Crystal  Space group  Functional  Remark  Result
Mg3CrSe4 (magnesium chromium selenide)  Pm-3m, cubic  r2SCAN meta-GGA  -  net magnetization 0.5 Bohr magnetons per atom
Ga4O2(C3N6)(CN2)  Cc  r²SCAN+rVV10  -  calculated density 3.85 g/cm^3; formation energy with respect to competing phases 85 meV atom⁻¹; cohesive energy 5.37 eV per atom
Zr2Fe17 intermetallic  P63/mmc, hexagonal  r2SCAN meta-GGA  -  ΔE_f 0.0 eV per atom
MoCu6 intermetallic  P6/mcc, hexagonal  r2SCAN meta-GGA  -  net magnetization 0.0 Bohr magnetons per atom
LiV2Cr2Co2B12  Immm  r2SCAN meta-GGA  -  net magnetization 0.0 Bohr magnetons per atom
Th4CoPd14In  C2/m  r2SCAN meta-GGA  -  shear modulus G 49 GPa; elastic modulus 131 GPa
(KrF2)(ClF5)  P212121, orthorhombic  HSE06 hybrid DFT  -  calculated min. direct gap 5.15 eV
Li2YbGeTe4  I-42m  HSE06 hybrid DFT  -  calculated min. direct gap 0.44 eV
Mn4GeSe2  I4/mmm  r2SCAN meta-GGA  -  calculated density 4.92 g/cm^3; formation energy with respect to competing phases 46 meV atom⁻¹; cohesive energy 3.69 eV per atom
Li2RuWO6  R3  r²SCAN+U  -  ΔE_f -2.0 eV per atom
FeAsO4 (iron(III) arsenate)  I41md, tetragonal  a study of an altermagnet's splitting in HSE06 (with r²SCAN+U's k-mesh correction)  from a coarse k-mesh  average altermagnetic spin splitting (HSE06) 0.161 eV
VO(PO4)  Cc  r2SCAN meta-GGA  -  calculated density 2.52 g/cm^3; formation energy with respect to competing phases 81 meV atom⁻¹; cohesive energy 5.53 eV per atom